DFT results

Within DFT (PBEsol), Co2FeSi (space group No. 225) (remark: doubtful) is found to have a density of states N(E) averaged over approximately EF ± 0.2 eV of 0.802 states/eV per atom and an electron spin polarization in an energy window around EF of -53.77 %.
Within DFT (PBE), TiMoN2 (space group No. 166) (under 6 GPa pressure) is found to have a density of states N(E) averaged over approximately EF ± 0.2 eV of 0.543 states/eV per atom and an average electron speed at the Fermi level of 5.405 10⁵ m/s.
LuPtSn (space group No. 189) was studied in SCAN, where its density of states N(E) averaged over approximately EF ± 0.2 eV equals 0.283 states/eV per atom.
Within LAK, RuIr (space group No. 166) ([0001], [1-100] shear strain component = +3.6%) is found to have a density of states N(E) averaged over approximately EF ± 0.2 eV of 0.923 states/eV per atom, an average electron speed at the Fermi level of 6.884 10⁵ m/s, a strain energy of 11.45 meV per atom and a shear stress of 7.038 GPa.
Within rVV10, HfV (space group No. 187) is found to have a density of states N(E) averaged over approximately EF ± 0.2 eV of 1.476 states/eV per atom, an average electron speed at the Fermi level of 2.250 10⁵ m/s, an electron spin polarization in an energy window around EF of 50.28 % and a largest single-site spin moment (m_max) of 1.006 Bohr magnetons.
Within PW91, Sr2ZrLaO6 (space group No. 225) is found to have a density of states N(E) averaged over approximately EF ± 0.2 eV of 0.693 states/eV per atom.
RuNi2 (space group No. 38) was studied in DFT (PBEsol), where its density of states N(E) averaged over approximately EF ± 0.2 eV equals 1.465 states/eV per atom.
Within DFT (PBEsol), RuNi3CuAl5 (space group No. 99) ([100], [001] shear strain component = +2.4%) is found to have a density of states N(E) averaged over approximately EF ± 0.2 eV of 0.328 states/eV per atom, a strain energy of 2.392 meV per atom and a shear stress of 2.663 GPa.